Simulation summary

At the r²SCAN-D4//ωB97X-D3(BJ) level, the gas-phase dissociative ionization e⁻ + Zn(OEt)2 → Zn(OEt)⁺ + OEt + 2 e⁻ (remark: not checked against measurements; a structure keeps a stray imaginary mode) shows a thermochemical threshold energy at 0 K of 11.58 eV.

According to PBEsol on HSE06 geometries, a defect pair of O-site F and Zn-site Li in indium gallium zinc oxide InGaZnO₄ [P2/m] (Ga and Zn ordered in rows, charge +2, spin 1, on the O site with 3 In and 1 Zn at a mean 2.12 Å, about C1 symmetry) has a net spin on all the F atoms of 0.01 electrons, a net spin on all the Ga atoms of -0.03 electrons, a net spin on all the In atoms of 0.00 electrons, a net spin on all the Li atoms of 0.00 electrons, a net spin on all the O atoms of 1.89 electrons and a net spin on all the Zn atoms of 0.14 electrons.